- surface reaction N(CH3)2(ads) + O(ads) → CH3NCH2(ads) + OH(ads) on Ru(0001): rev-vdW-DF2 (remark: this method missed its lab check) barrier height from the separately adsorbed reactants 1.37 eV
- surface reaction C2H4(ads) + O(ads) → CH2CH(ads) + OH(ads) on Ir(211): rev-vdW-DF2 (remark: this method missed its lab check) barrier height from the separately adsorbed reactants 1.71 eV
- reaction Mo(N(CH3)2)4* + H* → Mo(N(CH3)2)3* + HN(CH3)2* on Mo(110) precovered with 4.6 H per nm², periodic surface cell of 1.75 square nanometres: r2SCAN+rVV10//rev-vdW-DF2 (remark: the same calculation in rev-vdW-DF2 missed its lab check on clean surfaces' barriers) barrier height from the separately adsorbed reactants 1.35 eV
- reaction Rh(acac)(CO)2* + O* → Rh(acac)(CO)* + CO2* on Rh(111), acac: acetylacetonate: r2SCAN+rVV10//rev-vdW-DF2 (remark: the same calculation in rev-vdW-DF2 missed its lab check; the saddle is only one stage's, and another may be higher; DFT didn't follow the whole path; the slab's lower magnetic state isn't used) barrier height from the separately adsorbed reactants 1.29 eV